N diffusion along the coincidence interface of Ir(111) with N-terminated WC-type TaN(0001), matched at 16:13 surface cells, rotated by 13.9°, TaN strained by 2.7% and 2.7%; r2SCAN (remark: this method missed its lab check; an idealized interface); energy of the substitutional N above the most stable state of N there 0.48 eV
N diffusion along the coincidence interface of Cu(111) with bcc Ta(110), commensurate 14:10 supercell, rotated 10.2°, with Ta strained 3.1%/-2.7%; PBEsol (remark: the same calculation in r2SCAN missed its lab check; an idealized interface; the defect probably lies lower away from the interface); energy of the substitutional N above the most stable state of N there 0.88 eV; energy of the interstitial N above the most stable state of N there 0.00 eV
N migration along a Σ3 [1-10](111) symmetric tilt boundary of bcc-Ta; RPBE (remark: the same calculation in r2SCAN missed its lab check); energy of the substitutional N above the most stable state of N there 0.85 eV; energy of the interstitial N above the most stable state of N there 0.00 eV